Simulation summary

OH-terminated amorphous SiO₂ (4.1 OH nm⁻²), C atom (in C3H7AlO; bonded to H, O and 2 C) of the adsorbed product of the step O-H* + O-AlMe(OiPr)* → (O)2Al(OiPr)* + CH4 (earlier: AlMe2(OiPr) monomer binds at O-H and loses Me as CH4), coverage 0.69 per nm² / PBEsol ΔSCF on r2SCAN+rVV10 geometries (remark: its lab check passed, but had no case like this; one small patch, and a learned potential made the glass; the surface is metastable, as it has a lower form; the product may have lower forms) / C 1s core-electron binding energy (CEBE) from the adsorbate-free substrate's vacuum level on a scale anchored to one measured line 292.50 eV